DFT results

| compound | symmetry | system | theory | remark | result |
|---|---|---|---|---|---|
| orthorhombic zinc germanium nitride | Pna21 | - | r2SCAN | - | hole mass (harmonic mean over directions) 0.559 m_e |
| rhombohedral BaIn2SnO6 | R-3 | - | LDA | doubtful: it includes the strain energy of another functional's geometry | energy of formation -2.28 eV/atom |
| hexagonal Ru9Co | P-6m2 | - | SevenNet-0 (machine-learned potential) | - | volume 13.6 Å³/atom |
| tetragonal CoPtNi2Ag4 | I4mm | - | HISS | - | calculated band gap 0.00 eV |
| Ti5Co4Al | P4/mmm | -3% biaxial strain in the (110) plane | r2SCAN | - | calculated band gap 0.00 eV |
| orthorhombic Pb2CdSnS4 | Imm2 | - | WC | - | density of states within about 0.4 eV of the Fermi level 0.058 states/eV per atom |
| cubic calcium hydride | Fm-3m | - | PBEsol | - | reflectance at 589 nm 14.17 %; refractive index at 589 nm 2.207; extinction coefficient at 589 nm 0.002; refractive index at 193 nm 1.926; extinction coefficient at 193 nm 0.867 |
| cubic UPdCu4 | F-43m | - | PBEsol | - | bulk modulus 173 GPa |